Computed values

Q: What does r2SCAN give for a $\mathrm{B_{i}}$ center in Zr$_7$O$_8$N$_4$ in P1?
A: The ΔM$_{tot}$ of the cell on adding one B atom is 0.00 μ_B.

Task: estimate the r2SCAN result for a $\mathrm{B_{i}}$ center in YZr$_3$N$_4$ in Pm-3m.
Answer: ΔM$_{tot}$ of the cell on adding one B atom 0.00 μ_B

Q: What does r2SCAN give for a $\mathrm{B_{i}}$ center in ScZr$_3$N$_4$ in Pm-3m?
A: The ΔM$_{tot}$ of the cell on adding one B atom is 0.00 μ_B.

Task: estimate the r2SCAN result for interstitial B in HfNb5C6 in C2/m.
Answer: ΔM$_{tot}$ of the cell on adding one B atom 0.00 μ_B